Calculated properties

B-type Y2O3 | r²SCAN | hole polaron level above the VBM: 1.88 eV | STH binding energy: 0.52 eV | STH level depth on oxygen: 1.88 eV
monoclinic BiSc3S6 (P21/m, #11) | r²SCAN+rVV10 | hole polaron level above the VBM: 0.74 eV | STH binding energy: 0.03 eV
tetragonal CaNH (I4mm, #107) | r²SCAN | hole polaron level above the VBM: 0.75 eV | STH binding energy: 0.20 eV
monoclinic In4Si2O8(OH)F3 (Pc, #7) | r²SCAN | hole polaron level above the VBM: 2.23 eV | STH binding energy: 0.876 eV
Sr2PbO4-type Cd2SnO4 | r²SCAN | hole polaron level above the VBM: 0.48 eV | STH binding energy: 0.16 eV
tetragonal Li6Si2O7 (P-421m, #113) | r²SCAN | hole polaron level above the VBM: 2.95 eV | STH binding energy: 1.265 eV
monoclinic ZnMoO4 | r²SCAN+rVV10 | hole polaron level above the VBM: 1.37 eV | STH binding energy: 0.36 eV
O3-NaScO2 (R-3m, #166) | r²SCAN | hole polaron level above the VBM: 1.36 eV | STH binding energy: 0.36 eV | STH level depth on oxygen: 1.36 eV
orthorhombic Sr2PbO4 (Pbam, #55) | r²SCAN+rVV10 | hole polaron level above the VBM: 1.31 eV | STH binding energy: 0.36 eV
triclinic Y2Te5O13 (P-1, #2) | r²SCAN+rVV10 | hole polaron level above the VBM: 1.37 eV | STH binding energy: 0.49 eV
Mg2ZnO3 (P-3m1) | r²SCAN | hole polaron level above the VBM: 1.48 eV | STH binding energy: 0.51 eV | STH level depth on oxygen: 0.00 eV
monoclinic Mg2ZnS3 (Cc, #9) | r²SCAN | hole polaron level above the VBM: 1.16 eV | STH binding energy: 0.01 eV